DFT results

* Sr2Cu3ZnSb4 (P-4m2): DFT-r2SCAN 5p orbital population per Sb atom (occupied states) 4.2, centre of gravity of the occupied Sb 5p states with respect to the Fermi energy -3.40 eV
* La4Rh3Pt (Pmm2): DFT-r2SCAN 5d orbital population per La atom (occupied states) 2.1, centre of gravity of the occupied La 5d states with respect to the Fermi energy -2.32 eV, 4f orbital population per La atom (occupied states) 0.2, centre of gravity of the occupied La 4f states with respect to the Fermi energy -1.93 eV, 4d orbital population per Rh atom (occupied states) 8.4, centre of gravity of the occupied Rh 4d states with respect to the Fermi energy -2.14 eV
* MnNiP2 (Pmc21): DFT-r2SCAN 3d orbital population per Mn atom (occupied states) 5.9, centre of gravity of the occupied Mn 3d states with respect to the Fermi energy -2.77 eV, 3d orbital population per Ni atom (occupied states) 8.8, centre of gravity of the occupied Ni 3d states with respect to the Fermi energy -3.11 eV, 3p orbital population per P atom (occupied states) 3.6, centre of gravity of the occupied P 3p states with respect to the Fermi energy -5.14 eV
* Ca2PdAg (P21/m): DFT-r2SCAN 4d orbital population per Pd atom (occupied states) 9.7, centre of gravity of the occupied Pd 4d states with respect to the Fermi energy -2.70 eV, 4d orbital population per Ag atom (occupied states) 9.9, centre of gravity of the occupied Ag 4d states with respect to the Fermi energy -5.22 eV
* Co3Ni (P63/mmc): DFT-r2SCAN 3d orbital population per Co atom (occupied states) 7.8, centre of gravity of the occupied Co 3d states with respect to the Fermi energy -2.77 eV, 3d orbital population per Ni atom (occupied states) 8.8, centre of gravity of the occupied Ni 3d states with respect to the Fermi energy -2.25 eV
* Y3Bi2S (P-3m1): r2SCAN+rVV10 4d orbital population per Y atom (occupied states) 2.0, 6s orbital population per Bi atom (occupied states) 1.6, centre of gravity of the occupied Bi 6s states with respect to the Fermi energy -11.15 eV, 6p orbital population per Bi atom (occupied states) 3.8, centre of gravity of the occupied Bi 6p states with respect to the Fermi energy -2.59 eV, 3p orbital population per S atom (occupied states) 4.7
* La5Ga2Bi (I4/mcm): DFT-r2SCAN 5d orbital population per La atom (occupied states) 2.1, centre of gravity of the occupied La 5d states with respect to the Fermi energy -1.49 eV, 4f orbital population per La atom (occupied states) 0.1, centre of gravity of the occupied La 4f states with respect to the Fermi energy -0.99 eV, 4s orbital population per Ga atom (occupied states) 1.2, centre of gravity of the occupied Ga 4s states with respect to the Fermi energy -5.77 eV
* BaNp(PO4)2 (C2/c): r2SCAN+U 3p orbital population per P atom (occupied states) 1.0, P 3p-band center vs. VBM (occupied states) -5.31 eV, 2p orbital population per O atom (occupied states) 5.0, O 2p-band center vs. VBM (occupied states) -2.95 eV
* La2PuS5 (Pnma): DFT-r2SCAN 5d orbital population per La atom (occupied states) 1.7, 4f orbital population per La atom (occupied states) 0.2, La 4f-band center vs. VBM (occupied states) -1.99 eV, 6d orbital population per Pu atom (occupied states) 2.4, 5f orbital population per Pu atom (occupied states) 5.0, Pu 5f-band center vs. VBM (occupied states) -1.71 eV
* Rb3La2AcSe6 (C2/m): r2SCAN+rVV10 5f orbital population per Ac atom (occupied states) 0.5, Ac 5f-band center vs. VBM (occupied states) -1.91 eV, 4p orbital population per Se atom (occupied states) 4.9, Se 4p-band center vs. VBM (occupied states) -0.96 eV
* La3O3(PO4) (C2/m): DFT-r2SCAN 2p orbital population per O atom (occupied states) 4.8, O 2p-band center vs. VBM (occupied states) -1.83 eV
* Li4US5 (I4/m): DFT-r2SCAN 6d orbital population per U atom (occupied states) 3.0, 5f orbital population per U atom (occupied states) 2.8, U 5f-band center vs. VBM (occupied states) -1.13 eV, 3p orbital population per S atom (occupied states) 4.7, S 3p-band center vs. VBM (occupied states) -1.68 eV
* C14H14O3 (P21): r2SCAN+rVV10 2p orbital population per C atom (occupied states) 2.7, C 2p-band center vs. VBM (occupied states) -5.04 eV, 1s orbital population per H atom (occupied states) 0.6, H 1s-band center vs. VBM (occupied states) -5.61 eV, 2p orbital population per O atom (occupied states) 4.4, O 2p-band center vs. VBM (occupied states) -4.77 eV
* NbFeB3 (Cmcm): DFT-r2SCAN 4d orbital population per Nb atom (occupied states) 4.1, centre of gravity of the occupied Nb 4d states with respect to the Fermi energy -4.61 eV, 3d orbital population per Fe atom (occupied states) 6.7, centre of gravity of the occupied Fe 3d states with respect to the Fermi energy -2.73 eV, 2p orbital population per B atom (occupied states) 2.5, centre of gravity of the occupied B 2p states with respect to the Fermi energy -5.75 eV
* V6GaSb (Pm-3): DFT-r2SCAN 5s orbital population per Sb atom (occupied states) 1.4, centre of gravity of the occupied Sb 5s states with respect to the Fermi energy -10.99 eV, 5p orbital population per Sb atom (occupied states) 3.7, centre of gravity of the occupied Sb 5p states with respect to the Fermi energy -4.48 eV
* KLiFeCl4 (P21): r2SCAN+U+rVV10 3p orbital population per K atom (occupied states) 6.0, K 3p-band center vs. VBM (occupied states) -12.37 eV, 3d orbital population per Fe atom (occupied states) 6.2, Fe 3d-band center vs. VBM (occupied states) -3.46 eV, 3p orbital population per Cl atom (occupied states) 5.7, Cl 3p-band center vs. VBM (occupied states) -2.32 eV